Simulation summary

1. regular near-interface Si–Si bond in SiO2/Si(001) model 2, 1.9 Å into the Si from interface 1, total charge 0, reaction: Si-Si + HF → Si-F + H-Si: HISS (remark: one path at one site in one model; an end point may not be fully relaxed; not checked against measurements) transition-state energy, ETS, with the bare neutral site and HF in the gas phase as the energy zero 1.81 eV, final-state energy relative to the isolated neutral site and gas-phase HF -0.94 eV